Calculations on a Pd atom occupying a Pt lattice site (site 2 of 2) in As2PtSi3 (P1, No. 1) (1 in every 6 substituted) with optB88-vdW (remark: doubtful: it includes the strain energy of another functional's geometry) yield a substitutional energy of 0.9 eV.
Calculations on ordered BaS0.8Te0.2 (Immm, No. 71) with LDA (remark: doubtful: it includes the strain energy of another functional's geometry) yield an enthalpy of formation of -2.3 eV/atom.
With HSE06, we obtain for Mn substituting for Al in fluorite-type PtAl2 (Fm-3m) (1 in 16) (remark: doubtful: it includes the strain energy of another functional's geometry) a substitutional energy of 0.9 eV.
Calculations on a Ta atom occupying a Hf lattice site (site 2 of 3) in Hf3InTi (Cmcm, No. 63) (16.7% Ta doping) with PBEsol+DMFT yield a maximum dynamically screened moment of a d shell in the paramagnetic state of 0.142 Bohr magnetons and a maximum instantaneous local moment of a d shell of 1.621 Bohr magnetons.
With LDA, we obtain for ordered In0.25Ga0.75As0.25Sb0.75 (11-20) (R3m, No. 160) (10.8 Å thick film) (remark: doubtful: it includes the strain energy of another functional's geometry) a surface energy σ of 0.6 J/m^2.
Calculations on a (11-20) film of LaY4Al2 (about 8 Å thick (on the ordered crystal's own axes), with In for the outermost Al) with HSE06 yield a N(E) within ~0.2 eV of E_F of 0.857 states/eV per atom.
Calculations on a Ge atom occupying a vanadium lattice site in high-pressure delta-O5V2 (1 in every 8 substituted) with HSE06 yield a calculated largest spacing between adjacent energy levels near the Fermi level of 2.834 eV and a calculated occupied-unoccupied gap of 0.000 eV. In the lab, undoped O5V2 (Pmmn) shows a band gap of 2.34 eV.
With r2SCAN, we obtain for La2PtPdP2 (P-6m2) an a-axis length of 4.246 Å and a length of lattice vector c of 8.137 Å.
Calculations on La2Y3 (R-3m) with PBEsol yield a cell volume per atom of 32 Å^3/atom.
Calculations on an Au atom occupying a Pt lattice site (site 2 of 5) in Pt5Rh2Ru7 (P3m1, No. 156) (20% Au doping) with WC yield a N(E) within ~0.4 eV of E_F of 1.151 states/eV per atom.
Calculations on Br10CoY6 (001) (P-1, No. 2) (8.4 Å thick film) with optB88-vdW yield an electron affinity (EA) of 3.9 eV.
Calculations on a (110) film of MgNbCo2 (about 11 Å thick) with PBEsol yield a work function φ of 4.3 eV.
Calculations on Cd3S2SeSnTe (Pmm2, No. 25) with r2SCAN yield an a-axis length of 4.071 Å, a cell parameter along the b axis of 5.762 Å, a length of lattice vector c of 8.139 Å, a mass density of 6.320 g/cc, an average nearest-neighbor distance of 2.811 Å and an average distance d_avg from Se to the 6 nearest atoms of 2.922 Å.
Calculations on C3Nb2VW (11-20) (R3m, No. 160) (4.6 Å thick film) with PBEsol yield a N(E) within ~0.2 eV of E_F of 0.777 states/eV per atom.
With rVV10, we obtain for a two-dimensional (2D) nanosheet of Se8TaZr3 (R-3m, No. 166) (2-layer stack) an energy of cleavage of 0.4 J/m^2.
With r2SCAN, we obtain for a neutral Ca-on-Fe antisite in double perovskite Ca2FeOsO6 (P21/c) (40-atom cell) a mean outward displacement of first-shell atoms from the defect site of 0.162 Å and a largest atomic shift in the host crystal of 0.211 Å.